Simulation summary

transition-state theory on ωB97M(2)//PBE0-D3(BJ) with Lindemann falloff gives the gas-phase reaction Nb((CH3)3CN)(N(CH3)2)3 → Nb((CH3)3CN)(CH3NCH2)(N(CH3)2) + HN(CH3)2 (remark: the same calculation in ωB97M-V missed its lab check on main-group rates; the saddle lies below the separated products) a decadic logarithm of the maximum rate coefficient in s⁻¹ at 300 °C in 100 Pa of N2 of -2.0.
r2SCAN ΔSCF on r2SCAN+rVV10 geometries gives a Cl atom (bonded to Mo) of intact adsorbed MoOCl4 on bare, unpassivated (001) surface of the C54 polymorph of TiSi2 (adsorbate coverage of 0.64 per nm²) (remark: its lab check passed, but had no case like this; the thin slab distorts; the surface is metastable, as it has a lower form; partly dissociated, with a bond stretched by over 18%; at best metastable, as a reacted form is lower; a charge-transfer final state, so the main line may lie higher) a BE(Cl 2p3/2) relative to the Fermi edge with single-line experimental calibration of 196.97 eV.
r2SCAN ΔSCF on r2SCAN+rVV10 geometries predicts that a Cl atom (in C2H5Cl3Ta; bonded to Ta; accepting an H bond from O; one of 3 alike) of the adsorbed product of the step O-TaCl4* + BEt3 → O-TaEtCl3* + BEt2Cl (earlier: TaCl5 binds at O-H and loses Cl as HCl) on low-cristobalite SiO2 (101) facet terminated by single silanols at 4.9/nm² (adsorbate coverage of 0.61 per nm²) (remark: not checked against measurements; the product may have lower forms) has a core-level Cl 2p3/2 binding-energy shift relative to Cl bonded to Ta in gaseous TaCl5, a mean over 5 such atoms of -1.04 eV, an initial-state term of the Cl 2p3/2 core-level binding-energy shift relative to Cl with an Ta neighbour in gaseous TaCl5, averaged over 5 such atoms of -0.44 eV and a ΔEFS(Cl 2p3/2) relative to the mean over 5 Cl atoms bonded to Ta in gaseous TaCl5 of -0.60 eV.
CCSD(T)//ωB97X-D3(BJ) gives gaseous WF5(NH2) (name: amidopentafluorotungsten) (remark: not checked against measurements) a vertical ionisation energy (VIE) of 11.65 eV, an adiabatic ionization energy of 10.35 eV, a vertical first electron affinity of 2.19 eV, an electron affinity (adiabatic) of 2.71 eV and a vertical detachment energy (VDE) of the anion of 3.19 eV.
r2SCAN+rVV10 gives layered hexagonal phase of GaN with a gadolinium cation fraction of 33.3%, constrained to stay flat (on a wurtzite-phase (0001) template at +1% epitaxial strain, single quasirandom Ga32Gd16N48 supercell) an effective coordination of Ga atoms of 3.3, a d_mean(Ga), bond length of 1.912 angstrom, an effective coordination of Gd atoms of 4.2, a d_mean(Gd), bond length of 2.251 angstrom, an effective coordination of N atoms of 2.8 and a d_mean(N), bond length of 1.955 angstrom.
HSE06//r2SCAN+rVV10 gives HBr-adsorbed rutile SnO2(110) (surface density 1.6 HBr nm⁻², no preadsorbed species) (1.29 nm² surface cell) (remark: sensitive to the slab's thickness) a vacuum level offset between the modified and unmodified surfaces (modified minus unmodified), referenced to the bulk-like region of the slab of -0.12 eV.
r2SCAN on r2SCAN+rVV10 geometries predicts that one N2 molecule in amorphous MgAl2O4 (at one cell's bottleneck, in a ring of 4 Al, 1 Mg and 5 O atoms, centred 1.09 Å from the nearest atom of the undisturbed glass, closest contact N to Mg 2.26 Å) (remark: not checked against measurements; a learned potential made the glass; bonds of the glass change; a lower path may be missing) has a permeation barrier (highest point on the lowest-barrier path through the glass, relative to the free gas) of 4.75 eV and a diffusion energy barrier ΔE_diff (top of the easiest pathway through the glass, with the lowest-energy site as zero) of 2.57 eV.
G0W0@ωB97X-D3(BJ)//ωB97X-D3(BJ) gives gaseous Si(OtBu)3 (name: tris(tert-butoxo)silicon) (remark: not checked against measurements) a negative of the energy of occupied level 1 relative to vacuum, counted from the highest, degenerate levels grouped of 7.3 eV, a negative of the energy of occupied level 2 relative to vacuum, counted from the highest, degenerate levels grouped of 10.3 eV, a negative of the energy of occupied level 3 relative to vacuum, counted from the highest, degenerate levels grouped of 10.6 eV, a negative of the energy of occupied level 4 relative to vacuum, counted from the highest, degenerate levels grouped of 10.9 eV, a negative of the energy of occupied level 5 relative to vacuum, counted from the highest, degenerate levels grouped of 11.0 eV and a negative of the energy of occupied level 6 relative to vacuum, counted from the highest, degenerate levels grouped of 11.1 eV.